Computed values

## orthorhombic zirconium(IV) nitride (Zr3N4) (Pnma, No. 62), hydrogen interstitial defect, in the growth that favours it most
r2SCAN with HSE06 band edges results
formation energy in the +1 charge state with the Fermi level at the valence band maximum: -0.29 eV
formation energy in the -1 charge state with the Fermi level at the valence band maximum: 3.28 eV

## monoclinic Y2Al3Si2 (C2/m, No. 12), (010) surface plane, top layer Y2Al3Si2, then Y2Al3Si2
r2SCAN results
WF: 3.90 eV

## IrPt3Si4 (Pm), (100) surface, ending in half a plane of Pt over Si
r2SCAN results
mean specific surface energy: 2.08 J/m²
mean surface stress (f_xx + f_yy)/2 (tension positive): 2.5 N/m

## trigonal CaMg2Bi2 (P-3m1, No. 164), (10-11) surface plane, top layer Mg, then Bi, from the bulk band edges
r2SCAN+rVV10 results
conduction band minimum below the vacuum level: 2.69 eV